Simulation summary

Q: What does DFT (PBEsol) give for gallium ejected from its site in the silicon lattice at a strain of +1.5%?
A: The Frenkel pair formation energy is 4.89 eV and the relaxation volume of the defect pair is -14.6 Å^3.